First-principles data

a-InGaZnO4 at a low density of 5.53 g/cm³, In atom (bonded to 5 O; 3.96 Å from the defect) at an O vacancy (charge +2; the missing O was bonded to 1 Ga and 2 Zn; nearest metals Zn at 2.2 Å, Ga at 2.3 Å, Zn at 2.5 Å, Zn at 3.1 Å and Ga at 3.7 Å) by r²SCAN (remark: not checked against measurements; a learned potential made the glass; without the cell's charged background, about 0.2 eV higher per unit of positive charge; with the core hole its sign may differ) -> ΔE_B(In 1s, initial state) with respect to the pristine-film In average 0.36 eV, In 1s binding energy shift without final-state effects, relative to the same atom in the absence of the defect 0.46 eV